Calculated properties

| formula | space group | method | longest Rh–neighbour distance in the first coordination sphere [Å] |
|---|---|---|---|
| Ru2Rh | Cmcm | r2SCAN meta-GGA | 2.719 |